First-principles data

Crystal & Symmetry & Theory & Result \\
\hline
Ti-Ni-Ga compound TiNi4Ga & C2/m & DFT (r2SCAN) & avg. Bader charge (Ti) 1.42 e; avg. Bader charge (Ni) -0.39 e; avg. Bader charge (Ga) 0.14 e \\
Au-Zn compound Au5Zn & Cmmm & DFT (r2SCAN) & avg. Bader charge (Au) -0.14 e; avg. Bader charge (Zn) 0.72 e \\
C14H14N2Na2O5 & Pc & r2SCAN+rVV10 & avg. Bader charge (Na) 0.89 e; avg. Bader charge (C) 0.27 e; avg. Bader charge (O) -1.31 e; avg. Bader charge (N) -1.24 e; avg. Bader charge (H) 0.24 e \\
Ba2(HF)3(AsF6)(BF4)2F & P6_3/mmc & DFT (r2SCAN) & avg. Bader charge (Ba) 1.82 e; avg. Bader charge (B) 2.52 e; avg. Bader charge (As) 3.29 e; avg. Bader charge (H) 0.76 e; avg. Bader charge (F) -0.79 e \\